Calculated properties

| compound | case | theory | remark | ΔE vs. the rock-salt structure [meV per formula unit] |
|---|---|---|---|---|
| wurtzite MgO with 2 Zn for Mg in 16 formula units | one quasi-random cell, stress-free | HSE06 on r2SCAN+rVV10 geometries | not checked against measurements; the wurtzite cell's phonons weren't tested | 76.0 |